Simulation summary

a single Zr adatom on W(100) / r2SCAN+rVV10 (remark: the slab's magnetism may be an artefact) / shortest adatom–W bond length at the saddle point of the hop with the lowest activation energy: 2.45 Å / Δz from the clean surface's topmost atom, at the saddle point of the hop with the lowest activation energy: 1.36 Å / q_Bader at the saddle point of the easiest hop: 0.86 e / abs(m_s) of the adatom from Hirshfeld partitioning, saddle point of the lowest-barrier hop: 0.03 Bohr magnetons